DFT results

r2SCAN+rVV10 gives an unsupported 5-cation-layer HfO2 (111) slab cleaved from the cubic Fm-3m phase (at -1.5% biaxial strain, bare, held to its symmetry) (remark: this method missed its lab check; keeps its phase only while its symmetry is held) a change from the bulk in the spacing between cation layers 1 and 2 (counted from the surface, mean of both faces) of -1.5 % and a change from the bulk in the spacing between cation layers 2 and 3 (counted from the surface, mean of both faces) of 0.3 %.